DFT results

When CrPaSe4 [C2/c] is calculated with r2SCAN, the m$_{e}$* (14° from [101]) is 0.95 m_0, the m$_{e}$* (3° from [10$\bar{1}$]) is 2.1 m_0 and the electron effective mass along [010] is 5.1 m_0.

When Cs5PuO6 [C2/m] is calculated with r2SCAN, the electron effective mass along [010] is 20 m_0, the effective mass of conduction electrons along a direction inclined 15° to the reciprocal lattice vector a* is 21 m_0 and the effective electron mass at 15° to the c direction is 31 m_0.